First-principles data

[HSE06] CuGaI4 (space group I-4, tetragonal): calculated largest spacing between adjacent energy levels near the Fermi level = 2.924 eV, calculated highest occupied to lowest unoccupied eigenvalue gap = 2.924 eV
[HSE06] NaCoF4 (space group Cmmm, orthorhombic), O-for-F substitution (O_F) (next to 1 Co), dopant: O, 12.5% (remark: doubtful): calculated largest spacing between adjacent energy levels near the Fermi level = 3.614 eV
[mBJ] PbSi3O8 (space group C2, monoclinic): calculated largest spacing between adjacent energy levels near the Fermi level = 4.477 eV, calculated highest occupied to lowest unoccupied eigenvalue gap = 3.550 eV
[PBEsol] ScBi2FeO6 (space group R3, rhombohedral), Sn-for-Bi substitution (Sn_Bi) (site 2 of 2), on 1 of 6 sublattice sites (remark: doubtful): calculated largest spacing between adjacent energy levels near the Fermi level = 0.848 eV, calculated highest occupied to lowest unoccupied eigenvalue gap = 0.000 eV